Simulation summary

formula & space group & system & method & remark & result \\
\hline
monoclinic RhAg2Cu2Al5 & Cm & - & PBEsol & - & density of states N(E) averaged over approximately E_F ± 0.2 eV 0.277 states/eV per atom \\
tetragonal Pd8Te & I4/mmm & uniaxial [110] strain of +2.25%, laterally clamped & BEEF-vdW & - & density of states N(E) averaged over approximately E_F ± 0.2 eV 1.069 states/eV per atom \\
orthorhombic Ga3AlAsBi3 & Pmm2 & - & LDA & - & density of states N(E) averaged over approximately E_F ± 0.2 eV 0.048 states/eV per atom \\
orthorhombic Ba4Ni & Fdd2 & -1% (001) biaxial strain & GAM & - & density of states N(E) averaged over approximately E_F ± 0.2 eV 0.944 states/eV per atom; strain energy E_s 1.128 meV/atom; average in-plane stress (tensile positive) -0.225 GPa \\
Rh3Co5 & Pmm2 & - & BEEF-vdW & - & density of states N(E) averaged over approximately E_F ± 0.2 eV 1.155 states/eV per atom; spin polarisation in the vicinity of the Fermi level -12.49 %; largest local magnetic moment (spin contribution) 1.793 μB \\
monoclinic CuFe2Se4 & C2/m & - & PBEsol & - & density of states N(E) averaged over approximately E_F ± 0.2 eV 0.612 states/eV per atom; spin polarisation in the vicinity of the Fermi level 23.80 %; largest local magnetic moment (spin contribution) 0.831 μB \\
tetragonal FeIr4In3 & P4/mmm & +2.4% (001) biaxial strain & GAM & doubtful: it relaxed to a cell whose proportions differ from the given one's by over 8% & density of states N(E) averaged over approximately E_F ± 0.2 eV 0.762 states/eV per atom; spin polarisation in the vicinity of the Fermi level -38.68 %; largest local magnetic moment (spin contribution) 3.424 μB; strain energy E_s 3.018 meV/atom; average in-plane stress (tensile positive) 1.565 GPa \\
NaLaNb2O6 & P4/mmm & - & PBEsol & - & density of states N(E) averaged over approximately E_F ± 0.2 eV 0.275 states/eV per atom \\
orthorhombic Mg2ZnTe3 & Immm & - & PBEsol & - & density of states N(E) averaged over approximately E_F ± 0.2 eV 0.283 states/eV per atom \\
trigonal Zr2O & P-3m1 & - & vdW-DF-cx & - & density of states N(E) averaged over approximately E_F ± 0.2 eV 0.327 states/eV per atom; mean magnitude of the group velocity on the Fermi surface 4.779 10⁵ m/s; G_Hill 90.57 GPa; E_VRH 231.3 GPa; elastic stiffness constant C11 305.3 GPa; elastic stiffness constant C12 90.07 GPa \\
cubic Ti3GaC & Pm-3m & under biaxial strain of +3% in the (001) plane, other dimensions fixed & r2SCAN & - & density of states N(E) averaged over approximately E_F ± 0.2 eV 0.655 states/eV per atom; strain energy E_s 30.92 meV/atom; average in-plane stress (tensile positive) 10.71 GPa \\
tetragonal CoCuIn & I4mm & P = 8 GPa & LDA & - & density of states N(E) averaged over approximately E_F ± 0.2 eV 0.656 states/eV per atom; mean magnitude of the group velocity on the Fermi surface 3.012 10⁵ m/s \\